rev-vdW-DF2 gives the reaction Co(acac)2(g) + 4 Zn(C2H5)2(g) → Co(s) + 4 Zn(g) + 2 CH3CCH(g) + 8 C2H4(g) + 4 CO(g) + 7 H2(g) (acac: acetylacetonate) (remark: this method missed its lab check, putting depositions too far uphill) an electronic reaction energy of 17.56 eV, a reaction free energy with each gas at 1 bar (200 °C) of 2.41 eV, a reaction free energy with each gas at 1 bar (300 °C) of -0.29 eV and a reaction free energy with each gas at 1 bar (400 °C) of -2.98 eV.

rev-vdW-DF2 predicts that the reaction 5 MoH2Cp2(g) + 6 SiH2I2(g) → Mo5Si3(s) + 10 CpH(g) + 3 SiI4(g) + 6 H2(g) (remark: this method missed its lab check, putting depositions too far uphill) has an electronic reaction energy of -2.59 eV, a reaction free energy with each gas at 1 bar (200 °C) of -7.63 eV, a reaction free energy with each gas at 1 bar (300 °C) of -8.72 eV and a reaction free energy with each gas at 1 bar (400 °C) of -9.78 eV.

rev-vdW-DF2 gives the reaction Ni(CH2CHCH2)Cp(g) + 3/2 CH3OH(g) → Ni(s) + 8/3 CH3CHCH2(g) + 3/2 CO(g) (remark: this method missed its lab check, putting depositions too far uphill) an electronic reaction energy of 0.11 eV, a reaction free energy with each gas at 1 bar (200 °C) of -1.46 eV, a reaction free energy with each gas at 1 bar (300 °C) of -1.76 eV and a reaction free energy with each gas at 1 bar (400 °C) of -2.05 eV.

RPBE//rev-vdW-DF2 gives the reaction Ru(tmm)(CO)3(g) + 6 O2(g) → Ru(s) + 5 CO2(g) + 2 CO(g) + 3 H2O(g) (tmm: trimethylenemethane) (remark: this method missed its lab check, putting depositions too far uphill) an electronic reaction energy of -23.60 eV, a reaction free energy with each gas at 1 bar (200 °C) of -25.38 eV, a reaction free energy with each gas at 1 bar (300 °C) of -25.76 eV and a reaction free energy with each gas at 1 bar (400 °C) of -26.14 eV.

rev-vdW-DF2 gives the reaction ZrCpCl3(g) + 5 AlH3(N(CH3)3)(g) → ZrAl3(s) + AlCp(g) + AlCl3(g) + 5 N(CH3)3(g) + 15/2 H2(g) (remark: this method missed its lab check, putting depositions too far uphill) an electronic reaction energy of 1.44 eV, a reaction free energy with each gas at 1 bar (200 °C) of -3.77 eV, a reaction free energy with each gas at 1 bar (300 °C) of -4.77 eV and a reaction free energy with each gas at 1 bar (400 °C) of -5.78 eV.

rev-vdW-DF2 gives the reaction 3 HfN(s) + (CH3)3CNH2(g) → Hf3N4(s) + 5/4 C(s) + 11/4 CH4(g) (remark: not checked against measurements) an electronic reaction energy of -1.44 eV, a reaction free energy with each gas at 1 bar (200 °C) of -2.64 eV, a reaction free energy with each gas at 1 bar (300 °C) of -2.84 eV and a reaction free energy with each gas at 1 bar (400 °C) of -3.03 eV.

optB88-vdW//rev-vdW-DF2 gives the reaction Ti(CH3)2Cp2(g) + 2 (CH3)3CNH2(g) → Ti(s) + 2 CpH(g) + 2 CH3C(CH3)NH(g) + 4 CH3(g) (remark: this method missed its lab check, putting depositions too far uphill) an electronic reaction energy of 11.28 eV, a reaction free energy with each gas at 1 bar (200 °C) of 6.45 eV, a reaction free energy with each gas at 1 bar (300 °C) of 5.59 eV and a reaction free energy with each gas at 1 bar (400 °C) of 4.74 eV.

r²SCAN+rVV10//rev-vdW-DF2 gives the reaction 3 MoO2Cl2(g) + 4 (CH3)2NNH2(g) → MoN(s) + 2 MoOCl3(g) + 4 HCN(g) + 4 CO(g) + 14 H2(g) + 3/2 N2(g) (remark: this method missed its lab check, putting depositions too far uphill) an electronic reaction energy of 14.44 eV, a reaction free energy with each gas at 1 bar (200 °C) of -1.14 eV, a reaction free energy with each gas at 1 bar (300 °C) of -3.67 eV and a reaction free energy with each gas at 1 bar (400 °C) of -6.24 eV.